crystal  system  method  remark  result
hydroxylated (010) face of beta-Ga₂O₃ bearing 5.8 terminal and 5.8 bridging OH groups per square nanometer  C atom (in CH3O; bonded to 3 H and O) of the adsorbed product of the step OH* + MeOH → OMe* + H2O, adsorbed at an areal density of 0.73/nm²  PBEsol ΔSCF on r²SCAN+rVV10 geometries  its lab check passed, but had no case like this; the product may have lower forms  BE(C 1s) relative to E_vac of the surface prior to adsorption (single-line experimental calibration) 290.81 eV
fluorinated (-111) facet of m-HfO₂ (θ_F = 18.3 nm⁻²)  C atom (bonded to 3 H and C) of intact adsorbed EtCOOH, adsorbed at an areal density of 0.76/nm²  HSE06 ΔSCF on r²SCAN+rVV10 geometries  its lab check passed, but had no case like this; the surface is metastable, as it has a lower form; a bond of the surface opens  BE(C 1s) relative to E_vac of the surface prior to adsorption (single-line experimental calibration) 291.03 eV
SiO₂(101) (α-cristobalite, single SiOH: 4.9 nm⁻²)  C atom (in a molecule with no bond to the surface; bonded to 3 H and O; one of 3 alike) of intact adsorbed PO(OMe)3, adsorbed at an areal density of 0.61/nm²  HSE06 ΔSCF on r²SCAN+rVV10 geometries  its lab check passed, but had no case like this  BE(C 1s) relative to E_vac of the surface prior to adsorption (single-line experimental calibration) 292.83 eV
bare Mo(110)  C atom (bonded to O and S, and to 2 Mo of the surface) of intact adsorbed COS, coverage 0.89 per nm²  RPBE ΔSCF on r²SCAN+rVV10 geometries  its lab check passed, but had no case like this; partly dissociated, with a bond stretched by over 18%; at best metastable, as a reacted form is lower  C 1s binding energy (referenced to the Fermi level, calibrated to one measured line) 284.86 eV
AlN(0001) with 75% F coverage relative to the top-layer Al sites  C atom (bonded to 2 C and N) of intact adsorbed aniline, adsorbed at an areal density of 1.00/nm²  HSE06 ΔSCF on r²SCAN+rVV10 geometries  its lab check passed, but had no case like this; the slab has an unscreened polarization field; the slab's own field lowers the top's lines by roughly 0.55 eV against the substrate's; a bond of the surface opens  BE(C 1s) relative to E_vac of the surface prior to adsorption (single-line experimental calibration) 292.91 eV
clean (10-10)-oriented GaN surface  C atom (bonded to H and 2 C; C-C 1.38 to 1.41 Å) of intact adsorbed Pt(MeCp)Me3, adsorbed at an areal density of 1.01/nm²  PBEsol ΔSCF on r²SCAN+rVV10 geometries  its lab check passed, but had no case like this; partly dissociated, with a bond stretched by over 18%; at best metastable, as a reacted form is lower  BE(C 1s) relative to E_vac of the surface prior to adsorption (single-line experimental calibration) 289.10 eV
β-Si₃N₄(0001) (6.0 NH₂/nm², 6.0 NH/nm²)  C atom (in a molecule with no bond to the surface; bonded to 3 H and C; one of 6 alike) of intact adsorbed SiH2(NHtBu)2, adsorbed at an areal density of 0.67/nm²  PBEsol ΔSCF on r²SCAN+rVV10 geometries  its lab check passed, but had no case like this  BE(C 1s) relative to E_vac of the surface prior to adsorption (single-line experimental calibration) 288.97 eV
bare Si0.5Ge0.5(100), with buckled dimers (p(2×2))  C atom (in CH3; bonded to 3 H, and to Si of the surface) of reacted InMe3 (split into CH3In (on Ge and Si), CH3 (on Ge) and CH3 (on Si)), coverage 0.82 per nm²  r²SCAN ΔSCF on r²SCAN+rVV10 geometries  its lab check passed, but had no case like this; one random arrangement of the alloy; other products may be lower  BE(C 1s) relative to E_vac of the surface prior to adsorption (single-line experimental calibration) 288.89 eV
clean (111) facet of bixbyite-structured Y₂O₃  C atom (in C2H5S; bonded to 2 H, C and S) of reacted EtSH (split into C2H5S (on Y) and H (on O)), adsorbed at an areal density of 0.52/nm²  HSE06 ΔSCF on r²SCAN+rVV10 geometries  its lab check passed, but had no case like this; other products may be lower  BE(C 1s) relative to E_vac of the surface prior to adsorption (single-line experimental calibration) 290.22 eV
clean Ru(0001)  C atom (bonded to 4 C; C-C 1.52 to 1.54 Å) of intact adsorbed 2,2,6,6-tetramethyl-3,5-heptanedione (enol), adsorbed at an areal density of 0.63/nm²  PBEsol ΔSCF on r²SCAN+rVV10 geometries  its lab check passed, but had no case like this  C 1s binding energy (referenced to the Fermi level, calibrated to one measured line) 285.30 eV
bare W(110)  C atom (in C8H10O2Ru; bonded to 3 H and C; one of 2 alike) of the adsorbed product of the step Ru(dmbd)(CO)3 → Ru(dmbd)(CO)2* + CO* (dmbd = 2,3-dimethylbutadiene), coverage 0.88 per nm²  r²SCAN ΔSCF on r²SCAN+rVV10 geometries  its lab check passed, but had no case like this; the product may have lower forms  C 1s binding energy (referenced to the Fermi level, calibrated to one measured line) 284.54 eV
clean (111) facet of bixbyite-structured In₂O₃  C atom (bonded to 3 H and C) of intact adsorbed EtSH, adsorbed at an areal density of 0.56/nm²  HSE06 ΔSCF on r²SCAN+rVV10 geometries  its lab check passed, but had no case like this; at best metastable, as a reacted form is lower  BE(C 1s) relative to E_vac of the surface prior to adsorption (single-line experimental calibration) 290.62 eV
clean (110)-oriented In₀.₅Ga₀.₅As surface  C atom (bonded to 3 H and C) of intact adsorbed acetic acid, adsorbed at an areal density of 0.69/nm²  HSE06 ΔSCF on r²SCAN+rVV10 geometries  its lab check passed, but had no case like this; the alloy is an ordered stand-in  BE(C 1s) relative to E_vac of the surface prior to adsorption (single-line experimental calibration) 290.79 eV
Ir(111), with a quarter layer of O in fcc hollows (2×2)  C atom (bonded to 2 H, N and C) of intact adsorbed HNEtMe, coverage 0.98 per nm²  PBEsol ΔSCF on r²SCAN+rVV10 geometries  its lab check passed, but had no case like this  C 1s binding energy (referenced to the Fermi level, calibrated to one measured line) 285.21 eV
bare wurtzite ZnO(10-10)  C atom (in C9H21O3Ti; bonded to 3 H and C; C-C 1.52 Å; one of 2 alike) of the adsorbed product of the step Ti(OiPr)4 → Ti(OiPr)3* + OiPr*, coverage 0.75 per nm²  HSE06 ΔSCF on r²SCAN+rVV10 geometries  its lab check passed, but had no case like this; the product may have lower forms  BE(C 1s) relative to E_vac of the surface prior to adsorption (single-line experimental calibration) 290.81 eV
clean Rh(111)  C atom (in CH3Al; bonded to 3 H and Al) of the adsorbed product of the step AlMe2* → AlMe* + Me* (earlier: AlMe3 monomer dissociates at its bond to Me), adsorbed at an areal density of 1.01/nm²  RPBE ΔSCF on r²SCAN+rVV10 geometries  its lab check passed, but had no case like this; the product may have lower forms  C 1s binding energy (referenced to the Fermi level, calibrated to one measured line) 283.60 eV
amorphous Si2N2O with 1.7 NH2, 3.4 OH and 3.4 NH per nm²  C atom (bonded to 3 H and C; one of 2 alike) of intact adsorbed acetone, coverage 0.85 per nm²  PBEsol ΔSCF on r²SCAN+rVV10 geometries  its lab check passed, but had no case like this; one small patch, and a learned potential made the glass; the surface is metastable, as it has a lower form  BE(C 1s) relative to E_vac of the surface prior to adsorption (single-line experimental calibration) 289.87 eV
hydroxylated anatase TiO2(001), with 4.7 terminal OH per nm²  C atom (bonded to 3 H and C; C-C 1.49 Å) of intact adsorbed acetylacetone (enol), coverage 0.78 per nm²  HSE06 ΔSCF on r²SCAN+rVV10 geometries  the real surface's full reconstruction is left out  BE(C 1s) relative to E_vac of the surface prior to adsorption (single-line experimental calibration) 290.53 eV
pristine rutile SnO₂(110)  C atom (in C2H3O2; bonded to 3 H and C) of reacted acetic acid (split into C2H3O2 (on Sn) and H (on O)), adsorbed at an areal density of 0.78/nm²  HSE06 ΔSCF on r²SCAN+rVV10 geometries  its lab check passed, but had no case like this; other products may be lower  BE(C 1s) relative to E_vac of the surface prior to adsorption (single-line experimental calibration) 291.57 eV
distorted cubic TaN(100) without adsorbates  C atom (bonded to H and 2 C, and to Ta of the surface; C-C 1.38 to 1.46 Å, C-surface Ta 2.74 Å; one of 2 alike) of intact adsorbed CoCp2, adsorbed at an areal density of 0.65/nm²  PBEsol ΔSCF on r²SCAN+rVV10 geometries  its lab check passed, but had no case like this; the thin slab distorts; the surface is metastable, as it has a lower form; partly dissociated, with a bond stretched by over 18%; the slab is probably too thin, so it may be 0.4 eV off  C 1s binding energy (referenced to the Fermi level, calibrated to one measured line) 284.53 eV
Ge(100)(2×1) with 0.5 ML OH and 0.5 ML H paired on each dimer, with OH confined to one side of the row  C atom (in C8H25HfN4; bonded to 3 H and N; C-N 1.48 Å; one of 4 alike) of reacted Hf(NMe2)4 (turned into C8H26HfN4O (with H2O from the slab, on Ge and O)), adsorbed at an areal density of 0.78/nm²  PBEsol ΔSCF on r²SCAN+rVV10 geometries  its lab check passed, but had no case like this; other products may be lower  BE(C 1s) relative to E_vac of the surface prior to adsorption (single-line experimental calibration) 289.82 eV
bare α-Al2O3(1-102)  C atom (bonded to H and 2 C) of intact adsorbed acetylacetone (enol), coverage 0.82 per nm²  r²SCAN ΔSCF on r²SCAN+rVV10 geometries  at best metastable, as a reacted form is lower  BE(C 1s) relative to E_vac of the surface prior to adsorption (single-line experimental calibration) 290.86 eV
clean Al(111)  C atom (bonded to 3 H and N; one of 6 alike) of intact adsorbed HfCp(NMe2)3, adsorbed at an areal density of 0.91/nm²  PBEsol ΔSCF on r²SCAN+rVV10 geometries  its lab check passed, but had no case like this; the hole is probably overscreened in this small cell; a charge-transfer final state, so the main line may lie higher  C 1s binding energy (referenced to the Fermi level, calibrated to one measured line) 287.03 eV
ZrO₂(-111) (monoclinic, clean surface)  C atom (bonded to 3 H and N; one of 3 alike) of intact adsorbed NMe3, adsorbed at an areal density of 0.75/nm²  HSE06 ΔSCF on r²SCAN+rVV10 geometries  its lab check passed, but had no case like this  BE(C 1s) relative to E_vac of the surface prior to adsorption (single-line experimental calibration) 291.18 eV